Relaxed structures from a DFT study of Ga on Mo's site in free-standing monolayer 2H-MoTe2

They can include metastable forms and reference structures, such as a clean host or a free molecule. Learned potentials proposed many of the starting structures, and made any amorphous part.

A slab (GaMo35Te72, net moment 3 μB), relaxed in r2SCAN+rVV10:
108
Lattice="21.2375 0 0 -10.6187 18.3922 0 0 0 20" pbc="T T F"
Te 0.03 2.34 8.026
Te 8.609 17.198 8.029
Te 17.69 2.049 8.15
Te -1.791 5.235 8.126
Te 5.191 17.329 8.127
Te 10.609 2.044 8.241
Te 14.134 2.039 8.207
Te 12.384 5.113 8.24
Te 15.922 5.135 8.207
Te 1.815 5.222 8.154
Te -3.551 8.212 8.227
Te 0.004 8.216 8.234
Te 3.555 8.2 8.235
Te 7.088 8.171 8.249
Te 14.154 8.186 8.241
Te 1.76 11.247 8.234
Te 5.296 11.216 8.235
Te -1.773 11.258 8.244
Te 7.006 14.212 8.155
Te -0.016 14.301 8.244
Te 3.507 14.284 8.234
Te 1.733 17.364 8.227
Te 3.565 1.995 8.286
Te 7.085 2.031 8.273
Te 5.321 5.106 8.257
Te 8.851 5.106 8.257
Te 10.624 8.177 8.257
Te -5.303 11.246 8.26
Te 8.859 11.234 8.257
Te 12.404 11.243 8.273
Te -7.046 14.3 8.279
Te -3.544 14.309 8.294
Te 10.675 14.309 8.286
Te -5.286 17.347 8.278
Te -1.77 17.364 8.26
Te -8.833 17.363 8.466
Ga 20.929 0.18 9.57
Mo -1.807 3.229 9.902
Mo 6.92 18.345 9.903
Mo 10.62 0.006 10.043
Mo 12.389 3.059 10.024
Mo 15.927 3.068 9.968
Mo 1.844 3.24 9.964
Mo 0.003 6.134 9.987
Mo 7.084 6.137 10.049
Mo 10.623 6.13 10.046
Mo 14.166 6.136 10.025
Mo -3.526 6.153 10.001
Mo 3.537 6.167 10.031
Mo -1.777 9.213 10.03
Mo 1.782 9.214 10.031
Mo 5.316 9.194 10.043
Mo 8.847 9.192 10.049
Mo 15.925 9.194 10.044
Mo 3.532 12.244 10.032
Mo 7.048 12.248 10.031
Mo 0.002 12.262 10.044
Mo 8.737 15.178 9.966
Mo 1.753 15.327 10.03
Mo 5.309 15.326 9.988
Mo 3.528 18.373 10.001
Mo 5.321 3.072 10.061
Mo 8.86 3.062 10.053
Mo 12.398 9.191 10.054
Mo -3.529 12.247 10.063
Mo -7.049 12.255 10.074
Mo 10.621 12.252 10.062
Mo -5.306 15.327 10.106
Mo -1.75 15.328 10.063
Mo -3.517 18.372 10.074
Mo -8.753 15.218 10.155
Mo -6.934 18.365 10.155
Te 0.04 2.045 11.577
Te 8.865 17.335 11.582
Te 17.744 2.019 11.692
Te 10.637 2.048 11.841
Te 14.187 2.039 11.789
Te 3.514 2.085 11.841
Te -1.765 5.124 11.804
Te 5.304 5.128 11.837
Te 8.855 5.111 11.843
Te 12.404 5.101 11.824
Te 15.948 5.09 11.789
Te 1.768 5.166 11.833
Te -3.535 8.167 11.823
Te 0 8.171 11.799
Te 3.542 8.19 11.838
Te 7.082 8.174 11.847
Te 10.621 8.17 11.843
Te 14.165 8.159 11.841
Te -1.754 11.23 11.848
Te 1.771 11.241 11.839
Te 5.298 11.232 11.838
Te 8.832 11.237 11.838
Te 0.017 14.299 11.848
Te 3.544 14.309 11.799
Te 7.03 14.28 11.834
Te 10.572 14.309 11.842
Te 1.78 17.372 11.823
Te 5.3 17.361 11.804
Te 7.09 2.047 11.852
Te -5.29 11.213 11.861
Te 12.392 11.231 11.853
Te -7.011 14.236 11.942
Te -3.506 14.288 11.862
Te -5.213 17.348 11.942
Te -1.735 17.369 11.861
Te -8.669 17.269 11.974

A slab (GaMo35Te72, net moment 3 μB), relaxed in r2SCAN+rVV10:
108
Lattice="21.2375 0 0 -10.6187 18.3922 0 0 0 20" pbc="T T F"
Te 3.528 2.039 8.223
Te 7.081 2.04 8.21
Te 10.618 2.045 8.197
Te 14.158 2.039 8.203
Te 17.715 2.039 8.22
Te 0.006 2.187 8.235
Te 5.308 5.114 8.21
Te 8.847 5.108 8.204
Te 12.388 5.107 8.199
Te 15.932 5.114 8.2
Te -1.779 5.179 8.155
Te 1.787 5.181 8.157
Te -3.543 8.191 8.195
Te 0.002 8.19 8.216
Te 3.546 8.19 8.204
Te 7.08 8.173 8.201
Te 10.616 8.175 8.202
Te 14.155 8.174 8.191
Te -5.3 11.231 8.197
Te -1.764 11.245 8.196
Te 1.767 11.245 8.202
Te 5.3 11.23 8.205
Te 8.843 11.239 8.21
Te 12.392 11.239 8.205
Te -7.026 14.26 8.157
Te -3.529 14.301 8.218
Te 0.001 14.302 8.2
Te 3.531 14.3 8.222
Te 7.03 14.262 8.163
Te 10.619 14.315 8.221
Te -8.72 17.3 8.226
Te -5.243 17.349 8.157
Te 5.251 17.348 8.16
Te 8.734 17.302 8.234
Te -1.756 17.368 8.202
Te 1.757 17.367 8.202
Ga 0.003 0.005 9.977
Mo 10.62 0.007 9.999
Mo 5.314 3.07 10.002
Mo 8.855 3.06 9.998
Mo 12.385 3.06 9.993
Mo 15.925 3.07 9.993
Mo -1.827 3.233 9.999
Mo 1.833 3.236 10.003
Mo 0.003 6.128 9.998
Mo 7.078 6.137 10
Mo 10.619 6.13 9.994
Mo 14.16 6.137 9.99
Mo -3.529 6.157 9.992
Mo 3.531 6.156 10.002
Mo -1.779 9.213 9.996
Mo 1.779 9.212 10.002
Mo 5.317 9.194 10.003
Mo 8.843 9.193 9.999
Mo 12.395 9.193 9.993
Mo 15.92 9.193 9.992
Mo -3.532 12.248 9.997
Mo 3.533 12.249 10.005
Mo -7.055 12.258 9.997
Mo 0 12.263 10.001
Mo 7.054 12.259 10.004
Mo 10.62 12.253 10
Mo -8.739 15.194 9.997
Mo 8.744 15.195 10.004
Mo -5.316 15.333 9.999
Mo -1.754 15.329 10.001
Mo 1.754 15.329 10.002
Mo 5.317 15.332 10.004
Mo -6.906 18.364 9.999
Mo -3.525 18.37 10.002
Mo 3.528 18.372 9.998
Mo 6.914 18.366 10.001
Te 3.527 2.037 11.781
Te 7.083 2.041 11.791
Te 10.622 2.048 11.796
Te 14.158 2.042 11.785
Te 17.712 2.042 11.776
Te 0.002 2.184 11.764
Te 5.309 5.114 11.793
Te 8.851 5.108 11.79
Te 12.391 5.108 11.785
Te 15.93 5.116 11.782
Te -1.783 5.183 11.838
Te 1.783 5.182 11.845
Te -3.547 8.19 11.792
Te -0.002 8.189 11.781
Te 3.545 8.19 11.801
Te 7.084 8.172 11.8
Te 10.621 8.173 11.788
Te 14.156 8.171 11.791
Te -5.301 11.227 11.793
Te -1.767 11.243 11.8
Te 1.765 11.244 11.804
Te 5.301 11.23 11.802
Te 8.846 11.237 11.792
Te 12.395 11.235 11.788
Te -7.029 14.26 11.839
Te -3.531 14.299 11.781
Te -0.001 14.302 11.803
Te 3.53 14.302 11.785
Te 7.031 14.262 11.844
Te 10.622 14.316 11.78
Te -8.74 17.31 11.752
Te -5.246 17.348 11.844
Te 8.738 17.308 11.762
Te -1.754 17.369 11.799
Te 1.758 17.371 11.797
Te 5.248 17.352 11.841

A slab (GaMo35Te72, net moment 5 μB), relaxed in r2SCAN+rVV10:
108
Lattice="21.2375 0 0 -10.6187 18.3922 0 0 0 20" pbc="T T F"
Te -6.975 14.231 8.105
Te 6.979 14.231 8.104
Te -8.588 17.277 8.063
Te -5.175 17.329 8.109
Te 5.182 17.331 8.111
Te 8.595 17.276 8.067
Te 7.085 2.048 8.209
Te 14.157 2.048 8.21
Te 10.621 2.052 8.2
Te 5.296 5.121 8.229
Te 8.846 5.114 8.215
Te 12.395 5.114 8.215
Te 15.945 5.121 8.231
Te -1.754 5.173 8.184
Te 1.757 5.176 8.181
Te -3.537 8.177 8.225
Te 3.541 8.177 8.224
Te 7.079 8.172 8.199
Te 10.621 8.178 8.205
Te 14.161 8.171 8.2
Te -5.287 11.214 8.199
Te -1.756 11.228 8.202
Te 1.76 11.228 8.201
Te 5.29 11.214 8.198
Te 8.838 11.237 8.182
Te 12.402 11.237 8.183
Te -3.496 14.277 8.199
Te 0.002 14.287 8.195
Te 3.501 14.279 8.199
Te 10.621 14.333 8.185
Te -1.738 17.366 8.198
Te 1.743 17.366 8.197
Te 3.508 2.061 8.265
Te 17.732 2.063 8.264
Te 0.001 8.179 8.256
Te 0.003 2.014 8.543
Ga 10.622 17.914 9.716
Mo -8.672 15.225 9.916
Mo 8.674 15.221 9.918
Mo -6.848 18.313 9.95
Mo 10.622 0.011 9.999
Mo 5.334 3.076 10.011
Mo 8.858 3.06 10.002
Mo 12.383 3.061 10.003
Mo 15.908 3.075 10.013
Mo -3.506 6.147 10.031
Mo 3.51 6.148 10.03
Mo 7.076 6.147 10.009
Mo 10.621 6.138 10.002
Mo 14.164 6.146 10.01
Mo -1.781 9.216 10.022
Mo 1.785 9.216 10.021
Mo 5.322 9.191 10.006
Mo 8.841 9.205 9.991
Mo 12.4 9.204 9.992
Mo 15.919 9.19 10.007
Mo -3.52 12.241 9.997
Mo 3.524 12.241 9.996
Mo -7.053 12.266 9.978
Mo 0.002 12.255 10.006
Mo 7.055 12.266 9.977
Mo 10.62 12.255 9.956
Mo -5.28 15.316 9.967
Mo -1.745 15.32 9.994
Mo 1.748 15.321 9.994
Mo 5.286 15.317 9.967
Mo 6.855 18.318 9.951
Mo -3.513 18.369 9.991
Mo 3.517 18.368 9.992
Mo -1.833 3.301 10.084
Mo 1.836 3.307 10.082
Mo 0.002 6.126 10.055
Te -8.75 17.379 11.642
Te 8.752 17.375 11.643
Te 10.621 14.37 11.669
Te 3.553 2 11.763
Te 7.094 2.033 11.794
Te 10.621 2.047 11.804
Te 14.147 2.032 11.795
Te 17.688 2.001 11.767
Te 0.003 2.276 11.822
Te 5.313 5.114 11.804
Te 8.852 5.112 11.794
Te 12.388 5.112 11.795
Te 15.928 5.114 11.805
Te -3.554 8.2 11.816
Te 0.002 8.213 11.81
Te 3.557 8.2 11.815
Te 7.093 8.185 11.805
Te 10.62 8.191 11.785
Te 14.147 8.185 11.806
Te -5.307 11.24 11.789
Te 5.31 11.239 11.788
Te -1.765 11.251 11.815
Te 1.769 11.251 11.814
Te 8.854 11.265 11.767
Te 12.386 11.265 11.768
Te -7.027 14.283 11.804
Te -3.521 14.293 11.773
Te 0.002 14.299 11.802
Te 3.525 14.294 11.772
Te 7.029 14.281 11.806
Te -5.221 17.325 11.829
Te 5.227 17.326 11.827
Te -1.749 17.365 11.793
Te 1.753 17.364 11.794
Te -1.783 5.225 11.936
Te 1.787 5.227 11.937

A slab (GaMo35Te72, charge +1, net moment 4 μB), relaxed in r2SCAN+rVV10:
108
Lattice="21.2375 0 0 -10.6187 18.3922 0 0 0 20" pbc="T T F"
Te -7 14.238 8.126
Te 7.003 14.238 8.125
Te -8.591 17.281 8.066
Te 8.596 17.279 8.069
Te -5.197 17.352 8.137
Te 5.201 17.353 8.137
Te 3.537 2.08 8.235
Te 7.092 2.054 8.219
Te 10.621 2.054 8.209
Te 14.149 2.054 8.221
Te 17.703 2.08 8.235
Te -1.758 5.142 8.214
Te 1.761 5.144 8.212
Te 5.304 5.126 8.242
Te 8.849 5.118 8.223
Te 12.392 5.118 8.223
Te 15.937 5.126 8.243
Te -3.537 8.171 8.236
Te 3.54 8.171 8.235
Te 7.08 8.172 8.21
Te 10.62 8.176 8.213
Te 14.161 8.172 8.211
Te -5.289 11.214 8.208
Te -1.758 11.225 8.216
Te 1.761 11.225 8.215
Te 5.292 11.214 8.207
Te 8.839 11.23 8.192
Te 12.402 11.229 8.191
Te -3.511 14.286 8.213
Te 0.001 14.289 8.207
Te 3.514 14.287 8.213
Te 10.62 14.303 8.154
Te -1.741 17.369 8.205
Te 1.745 17.369 8.205
Te 0.001 8.159 8.275
Te 0.002 2.005 8.544
Ga 10.621 17.923 9.706
Mo -8.739 15.224 9.918
Mo 8.741 15.222 9.92
Mo 10.621 0.012 10.01
Mo 5.328 3.073 10.024
Mo 8.861 3.068 10.014
Mo 12.379 3.068 10.014
Mo 15.913 3.072 10.024
Mo -3.51 6.14 10.044
Mo 3.513 6.14 10.043
Mo 7.083 6.149 10.022
Mo 10.62 6.14 10.014
Mo 14.158 6.148 10.023
Mo -1.784 9.207 10.035
Mo 1.786 9.207 10.035
Mo 5.322 9.189 10.019
Mo 8.844 9.201 10.003
Mo 12.397 9.202 10.003
Mo 15.919 9.189 10.019
Mo -3.528 12.243 10.008
Mo 3.531 12.242 10.007
Mo -7.058 12.263 9.988
Mo 0.002 12.254 10.017
Mo 7.06 12.264 9.987
Mo 10.621 12.264 9.964
Mo -5.308 15.332 9.976
Mo -1.75 15.327 10.005
Mo 1.753 15.327 10.005
Mo 5.313 15.332 9.975
Mo -6.881 18.387 9.961
Mo -3.512 18.377 10.002
Mo 3.516 18.376 10.003
Mo 6.885 18.389 9.962
Mo 1.876 3.237 10.095
Mo 19.364 3.234 10.097
Mo 0.002 6.09 10.07
Te -8.764 17.39 11.643
Te 8.765 17.387 11.644
Te 10.621 14.348 11.709
Te 3.584 2.015 11.817
Te 7.102 2.038 11.806
Te 10.62 2.048 11.816
Te 14.139 2.038 11.806
Te 17.656 2.015 11.819
Te 0.003 2.264 11.843
Te 5.322 5.118 11.817
Te 8.856 5.116 11.811
Te 12.384 5.116 11.812
Te 15.919 5.118 11.818
Te -3.554 8.194 11.831
Te 0.002 8.193 11.82
Te 3.557 8.194 11.83
Te 7.094 8.186 11.82
Te 10.62 8.19 11.801
Te 14.146 8.186 11.821
Te -5.311 11.242 11.803
Te 1.772 11.25 11.825
Te 5.314 11.241 11.802
Te -1.768 11.25 11.825
Te 8.856 11.261 11.778
Te 12.384 11.26 11.779
Te -7.056 14.294 11.797
Te -3.537 14.303 11.779
Te 0.001 14.302 11.811
Te 3.54 14.303 11.778
Te 7.057 14.293 11.798
Te -5.242 17.345 11.821
Te 5.246 17.345 11.821
Te -1.751 17.367 11.807
Te 1.755 17.366 11.808
Te -1.788 5.19 11.934
Te 1.792 5.192 11.934

A slab (GaMo35Te72, charge +1, net moment 2 μB), relaxed in r2SCAN+rVV10:
108
Lattice="21.2375 0 0 -10.6187 18.3922 0 0 0 20" pbc="T T F"
Te -6.993 14.233 8.132
Te 6.997 14.233 8.133
Te -8.579 17.269 8.055
Te 8.581 17.268 8.056
Te 3.541 2.085 8.249
Te 7.092 2.057 8.24
Te 10.621 2.055 8.229
Te 14.151 2.057 8.241
Te -1.759 5.136 8.238
Te 1.764 5.138 8.237
Te 8.85 5.118 8.241
Te 12.392 5.117 8.241
Te 7.079 8.171 8.226
Te 10.621 8.174 8.227
Te 14.162 8.171 8.226
Te -5.287 11.213 8.219
Te -1.757 11.225 8.231
Te 1.762 11.225 8.231
Te 5.291 11.213 8.22
Te 8.838 11.226 8.203
Te 12.404 11.227 8.202
Te -3.507 14.288 8.227
Te 0.002 14.291 8.223
Te 3.512 14.287 8.228
Te 10.62 14.3 8.156
Te -5.194 17.355 8.152
Te -1.741 17.371 8.224
Te 1.745 17.371 8.223
Te 5.197 17.354 8.153
Te 17.703 2.084 8.253
Te 5.305 5.127 8.26
Te 15.937 5.126 8.259
Te -3.535 8.171 8.251
Te 0.002 8.159 8.288
Te 3.54 8.171 8.252
Te 0.004 2.031 8.508
Ga 10.618 17.973 9.64
Mo -8.737 15.22 9.919
Mo 8.741 15.219 9.92
Mo 3.732 0 9.968
Mo 10.621 0.013 10.029
Mo 17.509 -0.002 9.97
Mo 5.327 3.075 10.044
Mo 8.862 3.068 10.033
Mo 12.38 3.069 10.033
Mo 15.916 3.077 10.045
Mo 7.084 6.148 10.04
Mo 10.621 6.14 10.031
Mo 14.158 6.147 10.04
Mo 5.322 9.19 10.034
Mo 8.845 9.201 10.017
Mo 12.397 9.202 10.016
Mo 15.921 9.191 10.033
Mo -3.529 12.244 10.021
Mo 3.533 12.244 10.022
Mo -7.057 12.263 9.998
Mo 0.002 12.256 10.033
Mo 7.061 12.262 9.999
Mo 10.621 12.264 9.972
Mo -5.309 15.332 9.987
Mo -1.75 15.328 10.021
Mo 1.754 15.329 10.022
Mo 5.313 15.332 9.987
Mo -3.513 18.377 10.021
Mo 3.516 18.377 10.021
Mo -1.859 3.221 10.122
Mo 1.867 3.22 10.119
Mo -3.517 6.144 10.062
Mo 0.002 6.096 10.085
Mo 3.521 6.143 10.063
Mo -1.782 9.206 10.05
Mo 1.786 9.207 10.051
Te -8.787 17.394 11.623
Te 8.787 17.39 11.626
Te 10.621 14.351 11.712
Te 3.586 2.009 11.836
Te 7.102 2.037 11.825
Te 10.621 2.049 11.837
Te 14.14 2.037 11.825
Te 17.657 2.009 11.837
Te 5.325 5.12 11.838
Te 8.857 5.117 11.83
Te 12.385 5.117 11.83
Te 15.917 5.121 11.839
Te -3.554 8.198 11.848
Te 0.002 8.195 11.838
Te 3.558 8.197 11.848
Te 7.096 8.188 11.835
Te 10.621 8.192 11.816
Te 14.146 8.189 11.834
Te -5.312 11.244 11.816
Te 5.316 11.243 11.817
Te -1.769 11.251 11.839
Te 1.773 11.251 11.84
Te 8.859 11.262 11.789
Te 12.384 11.263 11.789
Te -7.06 14.296 11.805
Te -3.539 14.305 11.793
Te 0.002 14.302 11.828
Te 3.543 14.304 11.793
Te 7.064 14.295 11.806
Te -5.252 17.344 11.83
Te 5.254 17.344 11.831
Te -1.753 17.367 11.826
Te 1.756 17.367 11.826
Te 0.003 2.24 11.858
Te -1.793 5.196 11.945
Te 1.796 5.193 11.945

A slab (GaMo35Te72, charge +1), relaxed in r2SCAN+rVV10:
108
Lattice="21.2375 0 0 -10.6187 18.3922 0 0 0 20" pbc="T T F"
Te -0.06 2.38 7.962
Te -8.587 17.15 7.961
Te 3.608 2.084 8.097
Te 7.13 2.048 8.231
Te -1.807 5.202 8.189
Te 1.802 5.207 8.176
Te 5.338 5.152 8.231
Te -7.017 14.226 8.189
Te -5.209 17.35 8.176
Te 10.644 2.045 8.28
Te 14.167 2.03 8.315
Te 17.683 1.985 8.33
Te 8.87 5.122 8.262
Te 12.396 5.106 8.3
Te 15.918 5.092 8.3
Te -3.551 8.187 8.287
Te 0.005 8.213 8.265
Te 3.559 8.217 8.252
Te 7.093 8.196 8.28
Te 10.619 8.183 8.3
Te 14.152 8.171 8.28
Te -5.304 11.224 8.287
Te -1.758 11.247 8.268
Te 12.369 11.241 8.3
Te 1.782 11.261 8.288
Te 5.318 11.259 8.31
Te 8.841 11.255 8.315
Te -3.504 14.291 8.265
Te 0.024 14.306 8.288
Te 3.56 14.318 8.338
Te 7.069 14.328 8.339
Te 10.56 14.322 8.331
Te -1.724 17.367 8.252
Te 1.79 17.37 8.31
Te 5.323 17.351 8.338
Te 8.953 17.431 8.601
Ga 0.628 0.362 9.476
Mo 3.618 0.038 9.88
Mo 1.842 3.116 9.88
Mo 5.316 3.071 9.978
Mo -1.839 3.21 10.011
Mo -0.013 6.125 10.015
Mo 3.549 6.163 10.027
Mo -8.758 15.196 10.01
Mo -5.322 15.32 10.014
Mo -3.508 18.385 10.027
Mo 10.619 0.006 10.082
Mo 8.864 3.079 10.055
Mo 12.395 3.058 10.097
Mo 15.928 3.059 10.116
Mo -3.528 6.129 10.073
Mo 7.097 6.138 10.055
Mo 10.618 6.131 10.084
Mo 14.165 6.144 10.091
Mo -1.769 9.214 10.07
Mo 1.789 9.204 10.065
Mo 5.314 9.194 10.082
Mo 8.846 9.206 10.097
Mo 12.403 9.196 10.091
Mo 15.911 9.187 10.083
Mo -7.075 12.272 10.073
Mo -3.524 12.254 10.07
Mo -0.004 12.26 10.083
Mo 3.539 12.257 10.108
Mo 7.074 12.269 10.127
Mo 10.613 12.265 10.117
Mo -1.754 15.341 10.065
Mo 1.765 15.329 10.108
Mo 3.544 18.385 10.127
Mo 8.769 15.248 10.227
Mo 5.32 15.334 10.162
Mo 6.969 18.363 10.226
Te -0.039 1.991 11.603
Te -8.913 17.363 11.603
Te 3.518 2.032 11.723
Te 7.059 2.05 11.81
Te 1.777 5.059 11.774
Te 5.305 5.09 11.811
Te 0.012 8.159 11.836
Te -3.547 14.324 11.835
Te -5.35 17.403 11.774
Te 14.151 2.05 11.909
Te 10.603 2.051 11.877
Te 17.736 2.089 11.909
Te 8.842 5.106 11.868
Te 12.388 5.114 11.882
Te 15.937 5.125 11.885
Te -1.751 5.154 11.872
Te -3.534 8.179 11.867
Te 3.54 8.157 11.865
Te 7.077 8.158 11.877
Te 10.622 8.172 11.882
Te 14.16 8.176 11.899
Te -5.303 11.242 11.867
Te -1.77 11.24 11.882
Te 1.758 11.226 11.884
Te 5.297 11.213 11.902
Te 8.85 11.231 11.909
Te 12.407 11.24 11.885
Te -7.031 14.3 11.872
Te -0.018 14.303 11.884
Te 3.511 14.289 11.915
Te 10.678 14.316 11.909
Te -1.785 17.38 11.865
Te 1.74 17.374 11.902
Te 7.016 14.237 12.003
Te 8.694 17.282 12.039
Te 5.219 17.351 12.003

A slab (GaMo35Te72, charge +2, net moment 1 μB), relaxed in HSE06:
108
Lattice="21.0747 0 0 -10.5374 18.2512 0 0 0 20" pbc="T T F"
Te -1.753 5.154 8.083
Te 1.759 5.158 8.118
Te 5.167 17.2 8.14
Te 3.56 2.034 8.218
Te 7.051 2.03 8.216
Te 10.54 2.032 8.19
Te 14.048 2.033 8.233
Te 17.55 2.024 8.225
Te 5.266 5.096 8.217
Te 8.783 5.075 8.214
Te 12.291 5.075 8.218
Te 15.812 5.095 8.196
Te -3.523 8.112 8.228
Te 0.009 8.113 8.237
Te 3.528 8.134 8.202
Te 7.032 8.115 8.202
Te 10.534 8.109 8.199
Te 14.039 8.111 8.199
Te -5.261 11.139 8.196
Te -1.753 11.148 8.2
Te 5.258 11.139 8.196
Te 8.772 11.137 8.212
Te 12.299 11.135 8.218
Te 1.751 11.154 8.204
Te 6.993 14.149 8.192
Te -7.004 14.157 8.193
Te -3.506 14.178 8.227
Te -0.002 14.183 8.199
Te 3.502 14.178 8.223
Te 10.535 14.15 8.186
Te -8.596 17.213 8.184
Te -5.178 17.209 8.162
Te -1.733 17.23 8.207
Te 1.736 17.231 8.213
Te 8.559 17.192 8.186
Te -0.009 2.005 8.635
Mo 10.538 0.022 10
Mo 8.808 3.038 10
Mo 12.274 3.034 10
Mo 5.298 3.066 10
Mo 15.821 3.101 10
Mo 1.925 3.31 10
Mo -1.925 3.359 10
Mo -3.468 6.032 10
Mo -0.024 6.017 10
Mo 3.474 6.112 10
Mo 7.021 6.1 10
Mo 10.537 6.099 10
Mo 14.075 6.089 10
Mo -1.76 9.133 10
Mo 1.783 9.135 10
Mo 5.281 9.127 10
Mo 8.784 9.113 10
Mo 12.289 9.101 10
Mo 15.78 9.125 10
Mo -6.996 12.145 9.999
Mo -3.51 12.134 10
Mo 3.512 12.143 10
Mo 6.994 12.139 9.999
Mo -0.005 12.162 10
Mo 10.533 12.152 9.999
Mo 8.741 15.078 9.999
Mo 12.32 15.091 9.999
Mo -5.273 15.22 9.999
Mo -1.737 15.202 10
Mo 1.737 15.198 10
Mo 5.264 15.23 9.999
Ga 10.522 17.147 9.998
Mo -6.831 18.234 9.999
Mo -3.489 18.229 10
Mo 3.515 18.218 10
Mo 6.788 18.224 10
Te -0.009 2.005 11.365
Te 3.56 2.033 11.781
Te 7.051 2.03 11.784
Te 10.54 2.031 11.81
Te 14.048 2.033 11.766
Te 17.549 2.024 11.775
Te 5.266 5.096 11.782
Te 8.783 5.075 11.785
Te 12.291 5.075 11.782
Te 15.812 5.095 11.804
Te -3.523 8.112 11.772
Te 0.009 8.113 11.763
Te 3.528 8.134 11.797
Te 7.032 8.115 11.798
Te 10.534 8.109 11.801
Te 14.039 8.111 11.801
Te -5.261 11.139 11.803
Te -1.753 11.148 11.8
Te 5.259 11.139 11.803
Te 8.773 11.137 11.786
Te 12.299 11.136 11.781
Te 1.751 11.154 11.796
Te 6.994 14.149 11.806
Te -7.005 14.158 11.806
Te -3.506 14.178 11.773
Te -0.002 14.183 11.8
Te 3.502 14.178 11.776
Te 10.535 14.151 11.812
Te -8.597 17.213 11.812
Te -5.179 17.209 11.837
Te -1.733 17.231 11.792
Te 1.736 17.231 11.787
Te 8.56 17.192 11.811
Te -1.753 5.154 11.917
Te 1.76 5.158 11.882
Te 5.167 17.199 11.859

A slab (GaMo35Te72, charge +2, net moment 3 μB), relaxed in HSE06:
108
Lattice="21.0747 0 0 -10.5374 18.2512 0 0 0 20" pbc="T T F"
Te -8.521 17.139 8.042
Te -6.946 14.122 8.118
Te 6.932 14.113 8.13
Te 10.532 14.174 8.145
Te 8.485 17.119 8.085
Te -5.158 17.222 8.129
Te 5.166 17.214 8.122
Te 7.047 2.04 8.221
Te 10.542 2.044 8.208
Te 14.049 2.038 8.223
Te 3.523 2.077 8.216
Te -1.748 5.12 8.197
Te 1.751 5.126 8.205
Te 5.265 5.098 8.242
Te 8.783 5.083 8.223
Te 12.3 5.079 8.239
Te 3.515 8.118 8.235
Te 7.026 8.111 8.216
Te 10.539 8.112 8.219
Te 14.053 8.106 8.213
Te -5.248 11.124 8.214
Te -1.747 11.14 8.219
Te 1.746 11.142 8.225
Te 5.247 11.123 8.211
Te 8.762 11.138 8.2
Te 12.31 11.134 8.2
Te -3.485 14.178 8.221
Te 0.001 14.181 8.209
Te 3.488 14.175 8.223
Te -1.726 17.237 8.203
Te 1.74 17.242 8.227
Te 17.585 2.045 8.264
Te 15.821 5.075 8.265
Te -3.513 8.102 8.257
Te 0.002 8.1 8.285
Te -0.008 2.074 8.514
Ga 10.539 17.85 9.625
Mo 3.702 0.008 9.938
Mo -8.68 15.095 9.9
Mo 8.665 15.069 9.915
Mo 10.53 0.024 10.006
Mo 12.294 3.029 10.017
Mo 15.789 3.029 10.039
Mo 5.291 3.056 10.011
Mo 8.802 3.051 10.009
Mo 3.483 6.105 10.038
Mo 7.031 6.101 10.019
Mo 10.534 6.093 10.015
Mo 14.06 6.106 10.029
Mo -1.768 9.141 10.038
Mo 1.778 9.136 10.035
Mo 5.279 9.117 10.02
Mo 8.777 9.129 10.004
Mo 12.305 9.121 10.005
Mo 15.785 9.115 10.024
Mo -3.502 12.145 10.008
Mo 3.508 12.146 10.01
Mo -7.001 12.172 9.986
Mo -0.005 12.165 10.018
Mo 6.993 12.162 9.993
Mo 10.535 12.163 9.962
Mo -5.281 15.221 9.966
Mo -1.732 15.216 10.001
Mo 1.741 15.202 10.006
Mo 5.269 15.234 9.98
Mo -3.487 18.232 9.995
Mo 3.53 18.247 10.006
Mo 6.773 18.226 9.993
Mo 1.888 3.235 10.076
Mo -1.875 3.264 10.099
Mo -0.011 6.031 10.067
Mo -3.462 6.067 10.053
Te 8.682 17.241 11.601
Te -8.741 17.27 11.587
Te 10.54 14.227 11.697
Te 3.565 2.005 11.797
Te 7.049 2.023 11.788
Te 10.535 2.035 11.814
Te 14.029 2.016 11.815
Te 17.542 1.996 11.828
Te 0.014 2.274 11.796
Te 5.28 5.082 11.803
Te 8.786 5.077 11.807
Te 12.288 5.075 11.803
Te 15.801 5.074 11.815
Te -3.528 8.13 11.822
Te 0.005 8.131 11.81
Te 3.531 8.134 11.829
Te 7.041 8.121 11.814
Te 10.538 8.125 11.798
Te 14.035 8.124 11.827
Te 5.268 11.148 11.805
Te -5.272 11.158 11.799
Te -1.757 11.168 11.824
Te 1.754 11.166 11.818
Te 8.786 11.17 11.774
Te 12.291 11.171 11.769
Te -7.01 14.193 11.785
Te -3.517 14.201 11.763
Te -0.003 14.195 11.808
Te 3.51 14.189 11.775
Te 6.994 14.178 11.799
Te -5.22 17.219 11.801
Te -1.742 17.237 11.8
Te 1.742 17.24 11.787
Te 1.782 5.157 11.925
Te 5.179 17.201 11.855
Te -1.767 5.165 11.958
